Simulation summary

formula  symmetry  method  remark  formation energy per atom [eV/atom]  measured
RuFeCoSi  F-43m  MACE-MPA-0 (machine-learned potential)  -  -0.32  -
tetragonal AgPtZr2  No. 123  GGA-PBEsol  -  -0.49  -
hexagonal O3SiZr2  No. 187  GGA-PBEsol  -  -2.01  -
trigonal AlLaO3  No. 156  SCAN  -  -3.09  AlLaO3 (perovskite, R-3c): formation enthalpy = -1801.6 kJ/mol (298 K)
tetragonal CrFeInZn  No. 99  GGA-PBE  -  0.29  -
orthorhombic Al4CoLa  No. 51  MACE-MPA-0 (machine-learned potential)  -  -0.53  -
rhombohedral Al4IrNiRu2  No. 166  DFT-LDA  -  -0.81  -
Sr2RuNbO6  P4/mcc  GGA-PBE  doubtful: it includes the strain energy of another functional's geometry  -2.53  -
tetragonal O5SbTa  No. 107  r2SCAN meta-GGA  -  -2.09  -
hexagonal B2NSb  No. 187  rev-vdW-DF2  -  1.59  -
tetragonal I6Li2Pd  No. 139  PET-OMat-S (machine-learned potential)  -  -0.53  -
monoclinic Al3SSe2  No. 8  DFT-LDA  -  -0.81  -
hexagonal Co6NbW  No. 187  GGA-PBEsol  -  -0.19  -
hexagonal Au2Sr  No. 191  PW91  -  -0.78  -
tetragonal GeInScTe4  No. 119  BLYP  doubtful: it includes the strain energy of another functional's geometry  -0.35  -
tetragonal CaO6Ru2Sr  No. 121  GGA-PBE  -  -1.80  -
orthorhombic AuCuLa2Se4  No. 28  MACE-MPA-0 (machine-learned potential)  -  -1.31  -
cubic CoCu3  No. 225  SevenNet-l3i5 (machine-learned potential)  not the ground state  0.15  -
trigonal Se4Sn3Te2  No. 164  rev-vdW-DF2  -  -0.25  -
B3 OZn  -  MACE-MPA-0 (machine-learned potential)  -  -1.57  OZn (wurtzite, P63mc): formation enthalpy = -350.5 kJ/mol, or -1.816 eV/atom (298.15 K)
Sb2TeSe  R-3m  GGA-PBEsol  -  -0.04  -
orthorhombic HfMoSi  No. 62  TPSS  doubtful: it includes the strain energy of another functional's geometry  -0.74  -
rock-salt RbCl  Fm-3m  LAK  -  -2.30  formation enthalpy = -435.4 kJ/mol (298 K)
cubic Cl6Cs2LaRb  No. 225  GGA-PBE  -  -2.21  -
TaNbSb2  Imm2  GGA-PBE  -  0.01  -
hexagonal GaIn2  No. 189  rSCAN  -  0.07  -
trigonal CSi2  No. 156  SCAN  doubtful: it includes the strain energy of another functional's geometry  0.13  -
ZrSiC2  P3m1  MACE-MPA-0+D3(BJ) (machine-learned potential)  -  0.03  -
orthorhombic AlPTe4  No. 23  DFT-LDA  doubtful: it includes the strain energy of another functional's geometry  0.01  -
monoclinic HfN2W  No. 12  PET-OMAD-S (machine-learned potential)  -  -0.98  -
HgFeBO4  Ccc2  PBE+U  -  -1.75  -
orthorhombic Ge3NiY  No. 65  GGA-PBEsol  -  -0.66  -